Computed values

formula  symmetry  case  theory  remark  result
V0.5Zr0.5N  Fm-3m  random alloy  r2SCAN meta-GGA  -  mixing energy 16.8 meV per atom; solid-solution interaction parameter W 0.135 eV per shared site; net spin moment m$_{s}$ 0.00 μB/atom; density 6.52 g/cm3; relative volume of mixing ΔV$_{mix}$/V$_{Vegard}$ 4.0 %
ZnO (zinc monoxide)  -  Cl$_\text{O}$–Al$_\text{Zn}$ center  r2SCAN meta-GGA  -  lowest energy found relative to the nearest-neighbour configuration for defects 3.23 Å apart in charge state +2 -0.43 eV; lowest energy found relative to the nearest-neighbour configuration for defects 3.79 Å apart in charge state +2 -0.58 eV; lowest energy found relative to the nearest-neighbour configuration for defects 4.57 Å apart in charge state +2 -0.63 eV
BN  F-43m  C on N's site next to Mg on B's site  r2SCAN meta-GGA  -  lowest energy found relative to the nearest-neighbour configuration for defects 2.99 Å apart in charge state -2 -1.81 eV
SrMgP$_{3}$O$_{2}$N$_{5}$  P2$_{1}$/c  N$_\text{O}$ center, on the 4e position, fractional coordinates 0.21, 0.09, 0.13  r2SCAN with HSE06 band edges  -  E(0/−) - E$_{VBM}$ 1.11 eV; E$_{CBM}$ - E(0/−) 4.51 eV
MgZn3S4  I-42m  V on Mg's site  r2SCAN with HSE06 band edges  -  E(2+/+) - E$_{VBM}$ 0.19 eV; E$_{CBM}$ - E(2+/+) 3.43 eV; E(+/0) - E$_{VBM}$ 2.12 eV; E$_{CBM}$ - E(+/0) 1.49 eV
Ba$_{2}$CaWN$_{4}$  Fddd  calcium vacancy hopping, ion charge: 2, path: the easiest  r2SCAN on a learned potential's paths  -  migration barrier 2.65 eV
Pd$_{2}$Zn  Pnma  neutral V$_\text{Zn}$ center, μ_Zn at the Zn-rich limit  r2SCAN meta-GGA  -  defect formation enthalpy ΔH$_{f}$ 2.4 eV
O3-NaRhO$_{2}$  -  Na$_\text{i}$ center  r2SCAN with HSE06 band edges  further charges may be stable  zero-phonon transition energy for hole capture by the q = 0 defect 2.28 eV; Franck–Condon shift for hole capture at charge 0 0.64 eV; mean phonon energy ħω for hole capture at q = 0 55 meV; classical activation energy for non-radiative capture of a hole by the defect with charge 0 1.06 eV; emission peak energy for radiative hole capture in charge state 0 1.64 eV; FWHM at 300 K of the luminescence from hole capture by a centre of charge 0 0.50 eV
SnO (tin(II) oxide)  Pmn2$_{1}$  In$_\text{Sn}$ center  r2SCAN+rVV10 with HSE06 band edges  further charges may be stable  E(0/−) - E$_{VBM}$ 0.92 eV; E$_{CBM}$ - E(0/−) 1.16 eV
ordered Ge$_{0.3125}$Si$_{0.6875}$  Cm  Sn$_\text{Ge}$ center, Wyckoff site 2a, (x, y, z) = (0.87, 0, 0.06), atomic chemical potentials minimizing the defect formation energy  r2SCAN with HSE06 band edges  -  E$_{f}$(q = 0, E$_{F}$ = E$_{VBM}$) 0.51 eV
Mg4ZnSe5  R3m  Se on Zn's site  r2SCAN+rVV10 with HSE06 band edges  -  FWHM at 300 K of the luminescence from hole capture by a centre of charge -1 0.56 eV
(001)-oriented La$_{5}$Ir$_{2}$O$_{12}$ surface  C2/m  terminated by a half-occupied layer of Ir, with 2 O beneath  r2SCAN meta-GGA  -  E$_{surf}$ 0.8 J/m^2
InGa3As4  P-43m  As on In's site  r2SCAN+rVV10 with HSE06 band edges  -  PL FWHM (300 K, electron capture, initial charge +2) 0.23 eV
ferroelectric orthorhombic hafnium(IV) oxide  -  Y$_\text{Hf}$–Sr$_\text{Hf}$ center  r2SCAN meta-GGA  the host may rearrange around Sr_Hf–Y_Hf(+2); the host may rearrange around Sr_Hf–Y_Hf(+1)  E(2+/+) - E$_{VBM}$ -0.19 eV
(001)-oriented ErAsTe surface  Pnma  Er-terminated, with Te beneath  r2SCAN meta-GGA  -  outward displacement of the outermost Er atoms relative to the slab centre -0.40 angstrom
titanite-type CaAlSiO$_{4}$F  -  O$_\text{F}$ center  HSE06 hybrid DFT  further charges may be stable  E(0/−) - E$_{VBM}$ 1.78 eV; E$_{CBM}$ - E(0/−) 5.49 eV
ReBr$_{3}$ (trirhenium nonabromide)  R-3m  -  r2SCAN+rVV10  -  minimum Re–Br interatomic distance 2.41 angstrom
CaP$_{3}$ (calcium triphosphide)  P-1  -  r2SCAN meta-GGA  -  enthalpy of formation -0.8 eV/atom
beta-silver bismuth diselenide  -  H$_\text{i}$ center, at the chemical potential limit most favorable to the defect  r2SCAN with HSE06 band edges  -  E$_{f}$(q = +1, E$_{F}$ = E$_{VBM}$) 1.10 eV; E$_{f}$(q = 0, E$_{F}$ = E$_{VBM}$) 1.82 eV; E$_{f}$(q = -1, E$_{F}$ = E$_{VBM}$) 2.58 eV
KNaNdNbO5  P4/nmm  (100) surface, ending in 2 O over KNaNdNbO, from the bulk band edges  r2SCAN meta-GGA  4f levels left out  VBM depth below vacuum 4.3 eV
MgGe$_{2}$O$_{5}$  P-1  V$_\text{Ge}$ center, Wyckoff position 2i (0.31, 0.68, 0.76)  HSE06 hybrid DFT  further charges may be stable  E(2+/0) - E$_{VBM}$ 1.66 eV; E$_{CBM}$ - E(2+/0) 3.00 eV; E(0/4−) - E$_{VBM}$ 2.61 eV; E$_{CBM}$ - E(0/4−) 2.05 eV
Ca$_{3}$Ga$_{2}$N$_{4}$  C2/c  neutral V$_\text{N}$ center, 8f site at (0.16, 0.08, 0.57), N-rich conditions  r2SCAN meta-GGA  -  unrelaxed E$_{form}$ 3.51 eV; net magnetic moment change Δμ 1 Bohr magnetons
(100)-oriented BaGaAlSe$_{4}$ surface  P4/nbm  terminated by 2 Se, with BaGaAl beneath  r2SCAN+rVV10  -  E$_{surf}$ 0.4 J/m^2
beta-Si3N4  P63/m  P on Si's site next to Si on N's site  HSE06 hybrid DFT  P_Si–Si_N(-1) can rearrange into a lower defect; P_Si–Si_N(-2) can rearrange into a lower defect; P_Si–Si_N can rearrange into a lower defect  E(−/2−) - E$_{VBM}$ 4.89 eV; E$_{CBM}$ - E(−/2−) 0.88 eV